compound	symmetry	method	result
Tl2MnZr2Se6	C2/m	r2SCAN+rVV10	electrons per atom (filled shells, Se 4p) 4.7; band centre from the valence band top (filled shells, Se 4p) -2.71 eV
PHF2	P2_12_12_1	r2SCAN+rVV10	electrons per atom (filled shells, P 3p) 2.1; band centre from the valence band top (filled shells, P 3p) -4.46 eV; electrons per atom (filled shells, H 1s) 1.0; band centre from the valence band top (filled shells, H 1s) -5.57 eV; electrons per atom (filled shells, F 2p) 5.5; band centre from the valence band top (filled shells, F 2p) -6.00 eV
Mg30ZnNiO32	P4/mmm	r2SCAN+U	electrons per atom (filled shells, Zn 3d) 9.9; band centre from the valence band top (filled shells, Zn 3d) -4.43 eV; electrons per atom (filled shells, Ni 3d) 8.2; band centre from the valence band top (filled shells, Ni 3d) -2.49 eV; electrons per atom (filled shells, O 2p) 5.5; band centre from the valence band top (filled shells, O 2p) -2.30 eV
RbPaAt6	C2/m	r2SCAN+rVV10	electrons per atom (filled shells, Rb 4p) 6.0; band centre from the valence band top (filled shells, Rb 4p) -11.21 eV; electrons per atom (filled shells, Pa 6d) 2.8; band centre from the valence band top (filled shells, Pa 6d) -3.17 eV; electrons per atom (filled shells, Pa 5f) 1.7; band centre from the valence band top (filled shells, Pa 5f) -1.15 eV
Ba4SnSb4	P4_2/nmc	r2SCAN+rVV10	electrons per atom (filled shells, Ba 5p) 6.0; band centre from the valence band top (filled shells, Ba 5p) -13.58 eV; electrons per atom (filled shells, Sn 5s) 1.4; band centre from the valence band top (filled shells, Sn 5s) -8.09 eV; electrons per atom (filled shells, Sn 5p) 2.7; electrons per atom (filled shells, Sb 5s) 1.7
Sr3V(BO3)3	R-3	r2SCAN+U	electrons per atom (filled shells, V 3d) 3.1; band centre from the valence band top (filled shells, V 3d) -2.19 eV; electrons per atom (filled shells, B 2p) 1.0; band centre from the valence band top (filled shells, B 2p) -5.71 eV; electrons per atom (filled shells, O 2p) 5.1; band centre from the valence band top (filled shells, O 2p) -3.97 eV
CaFeSi	P4/nmm	r²SCAN	electrons per atom (filled shells, Fe 3d) 6.8; band centre from the Fermi level (filled shells, Fe 3d) -2.53 eV; electrons per atom (filled shells, Si 3p) 3.8; band centre from the Fermi level (filled shells, Si 3p) -2.66 eV
Au5Zn5Ga2	P-1	r²SCAN	electrons per atom (filled shells, Ga 4p) 2.8; band centre from the Fermi level (filled shells, Ga 4p) -3.74 eV
Te2O3F3	R-3	r2SCAN+rVV10	electrons per atom (filled shells, F 2p) 5.6; band centre from the valence band top (filled shells, F 2p) -3.35 eV
Ca2MnN2	C2/m	r²SCAN	electrons per atom (filled shells, Mn 3d) 5.5; band centre from the valence band top (filled shells, Mn 3d) -2.29 eV; electrons per atom (filled shells, N 2p) 4.6; band centre from the valence band top (filled shells, N 2p) -3.30 eV
K3Fe(PO4)2	P-3m1	r2SCAN+U	electrons per atom (filled shells, O 2p) 5.1; band centre from the valence band top (filled shells, O 2p) -2.71 eV
FeV3S6	P6_322	r²SCAN	electrons per atom (filled shells, Fe 3d) 6.4; band centre from the Fermi level (filled shells, Fe 3d) -3.03 eV; electrons per atom (filled shells, V 3d) 3.9; band centre from the Fermi level (filled shells, V 3d) -2.43 eV; electrons per atom (filled shells, S 3p) 4.5; band centre from the Fermi level (filled shells, S 3p) -3.95 eV
CaHg2Br6	C2/c	r2SCAN+rVV10	electrons per atom (filled shells, Hg 5d) 10; band centre from the valence band top (filled shells, Hg 5d) -5.64 eV; electrons per atom (filled shells, Br 4p) 5.6; band centre from the valence band top (filled shells, Br 4p) -1.44 eV
stenonite (Sr2Al(CO3)F5)	-	r²SCAN	electrons per atom (filled shells, Al 3p) 0.5; band centre from the valence band top (filled shells, Al 3p) -5.04 eV; electrons per atom (filled shells, C 2p) 1.4; band centre from the valence band top (filled shells, C 2p) -5.69 eV; electrons per atom (filled shells, O 2p) 4.9; band centre from the valence band top (filled shells, O 2p) -2.82 eV
Lu3C2H	Immm	r²SCAN	electrons per atom (filled shells, Lu 5d) 1.9; electrons per atom (filled shells, Lu 4f) 14; band centre from the Fermi level (filled shells, Lu 4f) -3.97 eV; electrons per atom (filled shells, C 2p) 3.4; band centre from the Fermi level (filled shells, C 2p) -1.73 eV; electrons per atom (filled shells, H 1s) 1.2
Ta2NiSe4S2	C2/m	r2SCAN+rVV10	electrons per atom (filled shells, Ni 3d) 8.7; band centre from the Fermi level (filled shells, Ni 3d) -2.09 eV; electrons per atom (filled shells, Ta 5d) 3.8; electrons per atom (filled shells, Se 4p) 4.3; band centre from the Fermi level (filled shells, Se 4p) -3.28 eV; electrons per atom (filled shells, S 3p) 4.4
Mn2RuIr9	P4/mmm	r²SCAN	electrons per atom (filled shells, Mn 3d) 5.6; band centre from the Fermi level (filled shells, Mn 3d) -2.90 eV; electrons per atom (filled shells, Ru 4d) 7.2; band centre from the Fermi level (filled shells, Ru 4d) -3.52 eV; electrons per atom (filled shells, Ir 5d) 7.9; band centre from the Fermi level (filled shells, Ir 5d) -3.67 eV
RaCaMgBi2	Cmc2_1	r2SCAN+rVV10	electrons per atom (filled shells, Bi 6s) 1.8; band centre from the valence band top (filled shells, Bi 6s) -10.33 eV; electrons per atom (filled shells, Bi 6p) 4.9; band centre from the valence band top (filled shells, Bi 6p) -1.80 eV
CaGe	Cmcm	r²SCAN	electrons per atom (filled shells, Ge 4s) 1.6; band centre from the Fermi level (filled shells, Ge 4s) -8.73 eV; electrons per atom (filled shells, Ge 4p) 3.6; band centre from the Fermi level (filled shells, Ge 4p) -2.66 eV
Y2Co5Ni5	Pmmm	r²SCAN	electrons per atom (filled shells, Y 4d) 2.3; band centre from the Fermi level (filled shells, Y 4d) -2.86 eV; electrons per atom (filled shells, Co 3d) 7.7; band centre from the Fermi level (filled shells, Co 3d) -2.85 eV; electrons per atom (filled shells, Ni 3d) 8.8; band centre from the Fermi level (filled shells, Ni 3d) -2.20 eV
Ba3AgSb2O9	P-3m1	r²SCAN	electrons per atom (filled shells, Ag 4d) 9.4; band centre from the Fermi level (filled shells, Ag 4d) -3.24 eV; electrons per atom (filled shells, Ba 5p) 5.9; band centre from the Fermi level (filled shells, Ba 5p) -11.29 eV; electrons per atom (filled shells, Sb 5s) 0.7; band centre from the Fermi level (filled shells, Sb 5s) -8.71 eV
La2CuSbS5	Cmc21	r²SCAN	electrons per atom (filled shells, La 5d) 1.7; electrons per atom (filled shells, La 4f) 0.2; band centre from the valence band top (filled shells, La 4f) -2.16 eV; electrons per atom (filled shells, Cu 3d) 9.7; band centre from the valence band top (filled shells, Cu 3d) -2.45 eV; electrons per atom (filled shells, Sb 5s) 1.9
NiZrF6	R-3	r2SCAN+U	electrons per atom (filled shells, Ni 3d) 8.1; band centre from the valence band top (filled shells, Ni 3d) -1.29 eV; electrons per atom (filled shells, Zr 4d) 1.5; band centre from the valence band top (filled shells, Zr 4d) -3.74 eV; electrons per atom (filled shells, F 2p) 5.6; band centre from the valence band top (filled shells, F 2p) -2.79 eV
C17H14ClNO5	P-1	r2SCAN+rVV10	electrons per atom (filled shells, C 2p) 2.6; band centre from the valence band top (filled shells, C 2p) -4.96 eV; electrons per atom (filled shells, H 1s) 0.7; band centre from the valence band top (filled shells, H 1s) -5.71 eV; electrons per atom (filled shells, O 2p) 4.5; band centre from the valence band top (filled shells, O 2p) -3.97 eV